Relaxed structures from a DFT study of Ta at the Σ13 (510)[001] symmetric tilt grain boundary in fcc Cu

They can include metastable forms and reference structures, such as a clean host or a free molecule. Learned potentials proposed many of the starting structures, and made any amorphous part.

A slab (Cu203Ta), relaxed in r2SCAN with the first 36 atoms held:
204
Lattice="10.727 0 0 0 9.1162 0 0 0 36.42" pbc="T T F"
Cu 0.897 6.409 17.013
Cu 4.473 6.409 17.013
Cu 8.048 6.409 17.013
Cu 2.685 8.138 17.146
Cu 6.261 8.138 17.146
Cu 9.836 8.138 17.146
Cu 0.897 0.931 17.391
Cu 4.473 0.931 17.391
Cu 8.048 0.931 17.391
Cu 2.685 2.721 17.74
Cu 6.261 2.721 17.74
Cu 9.836 2.721 17.74
Cu 2.685 0.624 18.911
Cu 6.261 0.624 18.911
Cu 9.836 0.624 18.911
Cu 0.897 4.307 18.859
Cu 4.473 4.307 18.859
Cu 8.048 4.307 18.859
Cu 2.685 6.146 18.915
Cu 6.261 6.146 18.915
Cu 9.836 6.146 18.915
Cu 0.897 7.982 18.912
Cu 4.473 7.982 18.912
Cu 8.048 7.982 18.912
Cu 2.685 2.747 20.052
Cu 6.261 2.747 20.052
Cu 9.836 2.747 20.052
Cu 0.897 0.942 20.418
Cu 4.473 0.942 20.418
Cu 8.048 0.942 20.418
Cu 2.685 8.139 20.676
Cu 6.261 8.139 20.676
Cu 9.836 8.139 20.676
Cu 0.897 6.412 20.809
Cu 4.473 6.412 20.809
Cu 8.048 6.412 20.809
Cu 0.903 8.668 6.488
Cu 4.479 8.667 6.49
Cu 8.055 8.668 6.489
Cu 2.691 1.254 6.799
Cu 6.267 1.254 6.799
Cu 9.842 1.254 6.799
Cu 0.903 2.987 7.114
Cu 4.479 2.987 7.114
Cu 8.054 2.987 7.114
Cu 2.691 4.728 7.432
Cu 6.267 4.728 7.431
Cu 9.843 4.728 7.432
Cu 0.903 6.477 7.717
Cu 4.479 6.477 7.717
Cu 8.055 6.477 7.717
Cu 2.69 8.204 8.067
Cu 6.266 8.204 8.068
Cu 9.842 8.204 8.067
Cu 0.903 0.899 8.488
Cu 4.479 0.899 8.488
Cu 8.055 0.899 8.488
Cu 2.691 2.662 8.825
Cu 6.267 2.662 8.824
Cu 9.842 2.662 8.825
Cu 0.904 4.414 9.14
Cu 4.479 4.414 9.14
Cu 8.055 4.414 9.14
Cu 2.692 6.15 9.476
Cu 6.268 6.15 9.476
Cu 9.843 6.15 9.476
Cu 0.904 7.897 9.843
Cu 4.479 7.897 9.842
Cu 8.055 7.897 9.842
Cu 2.692 0.538 10.217
Cu 6.268 0.539 10.217
Cu 9.843 0.538 10.217
Cu 0.903 2.304 10.576
Cu 4.48 2.304 10.577
Cu 8.054 2.304 10.577
Cu 2.692 4.048 10.916
Cu 6.268 4.048 10.916
Cu 9.843 4.048 10.916
Cu 0.903 5.785 11.242
Cu 4.479 5.785 11.242
Cu 8.055 5.785 11.243
Cu 2.691 7.535 11.585
Cu 6.266 7.535 11.584
Cu 9.842 7.535 11.585
Cu 0.902 0.186 11.958
Cu 4.478 0.186 11.958
Cu 8.053 0.186 11.958
Cu 2.689 1.948 12.334
Cu 6.265 1.948 12.336
Cu 9.841 1.948 12.334
Cu 0.901 3.702 12.686
Cu 4.477 3.702 12.686
Cu 8.052 3.702 12.686
Cu 2.689 5.443 13.009
Cu 6.264 5.443 13.009
Cu 9.84 5.444 13.009
Cu 0.901 7.18 13.334
Cu 4.477 7.179 13.334
Cu 8.051 7.179 13.334
Cu 2.688 8.923 13.688
Cu 6.263 8.923 13.688
Cu 9.839 8.923 13.688
Cu 0.9 1.592 14.067
Cu 4.475 1.592 14.067
Cu 8.052 1.592 14.067
Cu 2.688 3.384 14.45
Cu 6.263 3.385 14.449
Cu 9.839 3.384 14.449
Cu 0.899 5.128 14.801
Cu 4.475 5.127 14.801
Cu 8.051 5.127 14.801
Cu 2.687 6.802 15.113
Cu 6.262 6.803 15.113
Cu 9.838 6.803 15.113
Cu 0.898 8.531 15.428
Cu 4.474 8.531 15.427
Cu 8.05 8.531 15.427
Cu 2.686 1.219 15.746
Cu 6.262 1.22 15.745
Cu 9.838 1.219 15.746
Cu 0.898 3.087 16.152
Cu 4.474 3.085 16.152
Cu 8.049 3.085 16.152
Cu 2.685 4.818 16.667
Cu 6.26 4.819 16.667
Cu 9.836 4.819 16.667
Cu 2.685 4.824 21.166
Cu 6.259 4.825 21.162
Cu 9.835 4.824 21.165
Cu 0.897 3.084 21.665
Cu 4.475 3.093 21.657
Cu 8.048 3.093 21.657
Cu 6.262 1.234 22.043
Cu 2.682 1.239 22.059
Cu 9.84 1.238 22.061
Cu 0.898 8.541 22.39
Cu 4.472 8.542 22.384
Cu 8.051 8.541 22.384
Cu 2.687 6.806 22.717
Cu 6.26 6.808 22.712
Cu 9.835 6.807 22.715
Cu 0.897 5.133 23.003
Cu 4.475 5.129 23.02
Cu 8.046 5.132 23.02
Cu 2.691 3.394 23.366
Cu 6.262 3.392 23.364
Cu 9.832 3.394 23.367
Cu 4.489 1.601 23.731
Cu 8.036 1.599 23.732
Cu 0.897 1.596 23.765
Cu 2.693 8.932 24.121
Cu 6.262 8.939 24.111
Cu 9.833 8.93 24.121
Cu 0.9 7.164 24.483
Cu 4.479 7.186 24.48
Cu 8.047 7.187 24.482
Cu 2.695 5.449 24.826
Cu 6.263 5.443 24.82
Cu 9.831 5.449 24.826
Cu 0.901 3.736 25.122
Cu 4.483 3.714 25.144
Cu 8.043 3.713 25.144
Cu 2.719 1.964 25.472
Cu 6.263 1.97 25.485
Cu 9.808 1.964 25.472
Cu 0.902 0.161 25.853
Cu 4.484 0.204 25.854
Cu 8.044 0.205 25.855
Cu 2.692 7.536 26.24
Cu 9.836 7.537 26.241
Cu 6.265 7.565 26.217
Cu 0.901 5.789 26.618
Cu 4.502 5.817 26.585
Cu 8.026 5.817 26.585
Cu 6.263 4.063 26.934
Cu 2.733 4.104 26.954
Cu 9.794 4.107 26.955
Ta 0.899 2.328 27.335
Cu 4.476 2.332 27.279
Cu 8.052 2.334 27.279
Cu 2.74 0.542 27.62
Cu 9.787 0.543 27.622
Cu 6.264 0.573 27.595
Cu 0.9 7.94 27.974
Cu 4.509 7.896 27.954
Cu 8.019 7.895 27.954
Cu 2.687 6.13 28.399
Cu 6.263 6.089 28.388
Cu 9.84 6.129 28.401
Cu 4.485 4.398 28.718
Cu 8.04 4.396 28.718
Cu 0.9 4.435 28.809
Cu 6.263 2.654 28.99
Cu 2.728 2.655 29.094
Cu 9.798 2.656 29.095
Cu 4.514 0.898 29.319
Cu 8.013 0.899 29.32
Cu 0.899 0.878 29.434
Cu 2.739 8.286 29.648
Cu 6.264 8.278 29.649
Cu 9.788 8.284 29.649
Cu 4.492 6.574 29.974
Cu 8.035 6.572 29.973
Cu 0.901 6.677 30.006

A slab (Cu203Ta), relaxed in r2SCAN with the first 36 atoms held:
204
Lattice="10.727 0 0 0 9.1162 0 0 0 36.42" pbc="T T F"
Cu 0.897 6.409 17.013
Cu 4.473 6.409 17.013
Cu 8.048 6.409 17.013
Cu 2.685 8.138 17.146
Cu 6.261 8.138 17.146
Cu 9.836 8.138 17.146
Cu 0.897 0.931 17.391
Cu 4.473 0.931 17.391
Cu 8.048 0.931 17.391
Cu 2.685 2.721 17.74
Cu 6.261 2.721 17.74
Cu 9.836 2.721 17.74
Cu 2.685 0.624 18.911
Cu 6.261 0.624 18.911
Cu 9.836 0.624 18.911
Cu 0.897 4.307 18.859
Cu 4.473 4.307 18.859
Cu 8.048 4.307 18.859
Cu 2.685 6.146 18.915
Cu 6.261 6.146 18.915
Cu 9.836 6.146 18.915
Cu 0.897 7.982 18.912
Cu 4.473 7.982 18.912
Cu 8.048 7.982 18.912
Cu 2.685 2.747 20.052
Cu 6.261 2.747 20.052
Cu 9.836 2.747 20.052
Cu 0.897 0.942 20.418
Cu 4.473 0.942 20.418
Cu 8.048 0.942 20.418
Cu 2.685 8.139 20.676
Cu 6.261 8.139 20.676
Cu 9.836 8.139 20.676
Cu 0.897 6.412 20.809
Cu 4.473 6.412 20.809
Cu 8.048 6.412 20.809
Cu 0.868 8.625 6.456
Cu 4.516 8.625 6.455
Cu 8.055 8.658 6.456
Cu 2.692 1.225 6.659
Cu 6.284 1.237 6.76
Cu 9.825 1.237 6.759
Cu 0.86 3.015 6.982
Cu 4.523 3.015 6.984
Cu 8.055 2.982 7.085
Cu 2.691 4.807 7.304
Cu 6.298 4.744 7.408
Cu 9.812 4.743 7.409
Cu 0.875 6.49 7.697
Cu 4.507 6.49 7.697
Cu 8.056 6.47 7.692
Cu 2.691 8.195 8.011
Cu 6.295 8.19 8.053
Cu 9.815 8.189 8.053
Cu 0.875 0.869 8.436
Cu 4.51 0.868 8.437
Cu 8.055 0.896 8.464
Ta 2.691 2.699 8.735
Cu 6.262 2.658 8.79
Cu 9.848 2.658 8.79
Cu 8.055 4.41 9.13
Cu 0.851 4.46 9.112
Cu 4.532 4.458 9.112
Cu 2.692 6.143 9.445
Cu 6.3 6.174 9.48
Cu 9.81 6.173 9.48
Cu 0.902 7.888 9.825
Cu 4.482 7.888 9.826
Cu 8.056 7.92 9.847
Cu 2.693 0.5 10.192
Cu 6.268 0.541 10.204
Cu 9.842 0.541 10.205
Cu 0.874 2.302 10.581
Cu 4.51 2.302 10.58
Cu 8.054 2.302 10.562
Cu 6.276 4.049 10.906
Cu 9.831 4.048 10.907
Cu 2.692 4.081 10.934
Cu 0.894 5.794 11.237
Cu 4.488 5.795 11.237
Cu 8.054 5.785 11.246
Cu 2.691 7.517 11.582
Cu 6.271 7.537 11.586
Cu 9.838 7.538 11.585
Cu 0.899 0.178 11.948
Cu 4.481 0.179 11.948
Cu 8.054 0.188 11.959
Cu 2.688 1.942 12.307
Cu 6.28 1.945 12.342
Cu 9.827 1.944 12.342
Cu 0.897 3.707 12.683
Cu 4.481 3.705 12.683
Cu 8.053 3.7 12.684
Cu 2.689 5.449 13.027
Cu 6.266 5.441 13.008
Cu 9.838 5.443 13.008
Cu 0.9 7.179 13.332
Cu 4.478 7.178 13.33
Cu 8.051 7.18 13.337
Cu 2.688 8.923 13.681
Cu 6.261 8.924 13.688
Cu 9.842 8.923 13.688
Cu 0.904 1.592 14.057
Cu 4.47 1.593 14.059
Cu 8.052 1.588 14.081
Cu 2.687 3.377 14.439
Cu 6.264 3.383 14.446
Cu 9.838 3.383 14.446
Cu 0.899 5.128 14.8
Cu 4.475 5.126 14.8
Cu 8.05 5.127 14.801
Cu 2.688 6.806 15.118
Cu 6.261 6.803 15.113
Cu 9.838 6.803 15.113
Cu 0.9 8.531 15.424
Cu 4.473 8.532 15.424
Cu 8.05 8.533 15.426
Cu 2.686 1.219 15.745
Cu 6.255 1.219 15.747
Cu 9.844 1.219 15.747
Cu 0.898 3.086 16.149
Cu 4.473 3.085 16.149
Cu 8.049 3.085 16.151
Cu 2.685 4.817 16.663
Cu 6.259 4.818 16.666
Cu 9.837 4.818 16.665
Cu 2.685 4.825 21.162
Cu 6.26 4.826 21.163
Cu 9.836 4.826 21.163
Cu 0.898 3.093 21.657
Cu 4.474 3.093 21.657
Cu 8.049 3.093 21.656
Cu 2.685 1.238 22.055
Cu 6.261 1.238 22.054
Cu 9.837 1.238 22.054
Cu 0.898 8.542 22.383
Cu 4.474 8.542 22.383
Cu 8.049 8.541 22.383
Cu 2.685 6.806 22.714
Cu 6.261 6.807 22.714
Cu 9.835 6.807 22.714
Cu 0.897 5.13 23.02
Cu 4.473 5.13 23.02
Cu 8.049 5.13 23.021
Cu 2.686 3.393 23.365
Cu 6.262 3.392 23.364
Cu 9.837 3.392 23.364
Cu 0.898 1.602 23.742
Cu 4.474 1.602 23.742
Cu 8.05 1.602 23.74
Cu 2.687 8.938 24.112
Cu 6.263 8.938 24.113
Cu 9.838 8.938 24.112
Cu 0.899 7.186 24.479
Cu 4.475 7.186 24.479
Cu 8.051 7.186 24.48
Cu 2.688 5.441 24.822
Cu 6.263 5.441 24.822
Cu 9.839 5.442 24.822
Cu 0.9 3.708 25.138
Cu 4.476 3.708 25.138
Cu 8.052 3.707 25.139
Cu 2.689 1.966 25.476
Cu 6.265 1.966 25.476
Cu 9.839 1.966 25.476
Cu 0.9 0.203 25.845
Cu 4.476 0.203 25.845
Cu 8.052 0.204 25.845
Cu 2.689 7.545 26.219
Cu 6.264 7.545 26.219
Cu 9.84 7.545 26.219
Cu 0.9 5.792 26.582
Cu 4.476 5.792 26.582
Cu 8.052 5.792 26.582
Cu 2.688 4.057 26.927
Cu 6.264 4.057 26.927
Cu 9.839 4.057 26.928
Cu 0.9 2.325 27.252
Cu 4.477 2.326 27.251
Cu 8.052 2.325 27.253
Cu 2.688 0.57 27.579
Cu 6.264 0.57 27.578
Cu 9.839 0.57 27.579
Cu 0.9 7.915 27.934
Cu 4.476 7.915 27.934
Cu 8.052 7.915 27.934
Cu 2.687 6.1 28.362
Cu 6.263 6.1 28.362
Cu 9.838 6.1 28.362
Cu 0.899 4.377 28.698
Cu 4.475 4.377 28.698
Cu 8.051 4.377 28.699
Cu 2.688 2.634 28.967
Cu 6.264 2.634 28.968
Cu 9.839 2.634 28.968
Cu 0.9 0.897 29.285
Cu 4.476 0.897 29.285
Cu 8.051 0.898 29.286
Cu 2.688 8.278 29.612
Cu 6.264 8.278 29.612
Cu 9.839 8.278 29.612
Cu 0.899 6.572 29.936
Cu 4.475 6.571 29.936
Cu 8.051 6.572 29.936

A slab (Cu203Ta), relaxed in r2SCAN with the first 36 atoms held:
204
Lattice="10.727 0 0 0 9.1162 0 0 0 36.42" pbc="T T F"
Cu 0.897 6.409 17.013
Cu 4.473 6.409 17.013
Cu 8.048 6.409 17.013
Cu 2.685 8.138 17.146
Cu 6.261 8.138 17.146
Cu 9.836 8.138 17.146
Cu 0.897 0.931 17.391
Cu 4.473 0.931 17.391
Cu 8.048 0.931 17.391
Cu 2.685 2.721 17.74
Cu 6.261 2.721 17.74
Cu 9.836 2.721 17.74
Cu 2.685 0.624 18.911
Cu 6.261 0.624 18.911
Cu 9.836 0.624 18.911
Cu 0.897 4.307 18.859
Cu 4.473 4.307 18.859
Cu 8.048 4.307 18.859
Cu 2.685 6.146 18.915
Cu 6.261 6.146 18.915
Cu 9.836 6.146 18.915
Cu 0.897 7.982 18.912
Cu 4.473 7.982 18.912
Cu 8.048 7.982 18.912
Cu 2.685 2.747 20.052
Cu 6.261 2.747 20.052
Cu 9.836 2.747 20.052
Cu 0.897 0.942 20.418
Cu 4.473 0.942 20.418
Cu 8.048 0.942 20.418
Cu 2.685 8.139 20.676
Cu 6.261 8.139 20.676
Cu 9.836 8.139 20.676
Cu 0.897 6.412 20.809
Cu 4.473 6.412 20.809
Cu 8.048 6.412 20.809
Cu 8.054 8.64 6.465
Cu 0.879 8.668 6.472
Cu 4.503 8.667 6.471
Cu 6.298 1.243 6.776
Cu 9.81 1.243 6.777
Cu 2.693 1.281 6.772
Cu 0.86 2.937 7.084
Cu 4.524 2.94 7.087
Cu 8.055 3.009 7.096
Ta 2.688 4.775 7.265
Cu 6.237 4.732 7.397
Cu 9.874 4.732 7.397
Cu 0.845 6.523 7.716
Cu 4.535 6.521 7.716
Cu 8.055 6.472 7.709
Cu 2.691 8.183 8.022
Cu 6.295 8.232 8.076
Cu 9.814 8.232 8.076
Cu 0.901 0.883 8.482
Cu 4.482 0.885 8.482
Cu 8.055 0.916 8.477
Cu 2.692 2.663 8.818
Cu 6.277 2.663 8.822
Cu 9.834 2.664 8.82
Cu 0.908 4.411 9.138
Cu 4.477 4.41 9.137
Cu 8.054 4.418 9.121
Cu 2.693 6.15 9.477
Cu 6.278 6.15 9.481
Cu 9.831 6.149 9.481
Cu 8.054 7.894 9.849
Cu 0.903 7.899 9.851
Cu 4.481 7.9 9.85
Cu 2.692 0.526 10.207
Cu 6.272 0.537 10.214
Cu 9.837 0.537 10.214
Cu 0.895 2.297 10.568
Cu 4.484 2.297 10.568
Cu 8.055 2.303 10.579
Cu 2.69 4.045 10.91
Cu 6.277 4.046 10.918
Cu 9.834 4.047 10.917
Cu 0.897 5.787 11.243
Cu 4.484 5.786 11.243
Cu 8.054 5.78 11.248
Cu 2.69 7.537 11.597
Cu 6.269 7.538 11.588
Cu 9.838 7.539 11.588
Cu 0.903 0.188 11.957
Cu 4.478 0.187 11.956
Cu 8.052 0.189 11.963
Cu 2.69 1.947 12.324
Cu 6.263 1.949 12.335
Cu 9.842 1.948 12.333
Cu 0.903 3.701 12.678
Cu 4.475 3.702 12.679
Cu 8.053 3.699 12.695
Cu 2.688 5.442 13.004
Cu 6.264 5.443 13.008
Cu 9.841 5.442 13.008
Cu 0.9 7.181 13.332
Cu 4.477 7.18 13.332
Cu 8.052 7.181 13.336
Cu 2.688 8.928 13.696
Cu 6.262 8.925 13.691
Cu 9.84 8.926 13.691
Cu 0.901 1.592 14.066
Cu 4.474 1.592 14.066
Cu 8.051 1.594 14.068
Cu 2.687 3.383 14.446
Cu 6.259 3.384 14.45
Cu 9.843 3.385 14.45
Cu 0.9 5.127 14.798
Cu 4.474 5.127 14.799
Cu 8.05 5.128 14.798
Cu 2.687 6.802 15.111
Cu 6.261 6.803 15.112
Cu 9.839 6.803 15.111
Cu 0.899 8.53 15.426
Cu 4.473 8.53 15.427
Cu 8.05 8.531 15.428
Cu 2.686 1.223 15.749
Cu 6.262 1.221 15.746
Cu 9.838 1.221 15.747
Cu 0.899 3.087 16.152
Cu 4.472 3.086 16.151
Cu 8.049 3.088 16.153
Cu 2.685 4.819 16.668
Cu 6.26 4.819 16.667
Cu 9.836 4.819 16.667
Cu 2.684 4.826 21.162
Cu 6.26 4.825 21.164
Cu 9.836 4.825 21.164
Cu 0.898 3.093 21.657
Cu 4.473 3.094 21.656
Cu 8.049 3.093 21.658
Cu 2.685 1.238 22.053
Cu 6.261 1.238 22.054
Cu 9.836 1.238 22.054
Cu 0.898 8.541 22.382
Cu 4.473 8.541 22.382
Cu 8.049 8.541 22.383
Cu 2.685 6.806 22.713
Cu 6.26 6.807 22.714
Cu 9.836 6.807 22.714
Cu 0.897 5.13 23.021
Cu 4.472 5.13 23.021
Cu 8.049 5.13 23.021
Cu 2.686 3.392 23.364
Cu 6.261 3.392 23.365
Cu 9.838 3.392 23.365
Cu 0.898 1.601 23.741
Cu 4.474 1.602 23.74
Cu 8.05 1.601 23.741
Cu 2.687 8.938 24.112
Cu 6.262 8.938 24.112
Cu 9.839 8.938 24.112
Cu 0.9 7.186 24.479
Cu 4.475 7.186 24.479
Cu 8.051 7.186 24.48
Cu 2.688 5.441 24.822
Cu 6.263 5.441 24.821
Cu 9.839 5.441 24.821
Cu 0.901 3.707 25.139
Cu 4.476 3.708 25.139
Cu 8.052 3.707 25.139
Cu 2.689 1.966 25.476
Cu 6.264 1.966 25.476
Cu 9.84 1.966 25.476
Cu 0.9 0.204 25.845
Cu 4.476 0.204 25.845
Cu 8.052 0.204 25.845
Cu 2.689 7.545 26.219
Cu 6.264 7.545 26.219
Cu 9.841 7.545 26.218
Cu 0.901 5.792 26.582
Cu 4.476 5.792 26.582
Cu 8.052 5.792 26.582
Cu 2.688 4.057 26.928
Cu 6.264 4.057 26.927
Cu 9.84 4.057 26.927
Cu 0.901 2.325 27.252
Cu 4.476 2.325 27.252
Cu 8.052 2.325 27.252
Cu 2.688 0.57 27.579
Cu 6.263 0.57 27.579
Cu 9.839 0.57 27.579
Cu 0.9 7.915 27.934
Cu 4.476 7.915 27.934
Cu 8.052 7.915 27.934
Cu 2.687 6.099 28.362
Cu 6.262 6.1 28.362
Cu 9.838 6.1 28.362
Cu 0.899 4.377 28.698
Cu 4.476 4.377 28.699
Cu 8.051 4.376 28.698
Cu 2.688 2.634 28.968
Cu 6.264 2.634 28.968
Cu 9.839 2.634 28.968
Cu 0.9 0.897 29.286
Cu 4.476 0.898 29.286
Cu 8.051 0.897 29.285
Cu 2.688 8.278 29.612
Cu 6.263 8.278 29.612
Cu 9.839 8.278 29.612
Cu 0.9 6.571 29.936
Cu 4.475 6.571 29.936
Cu 8.051 6.571 29.935
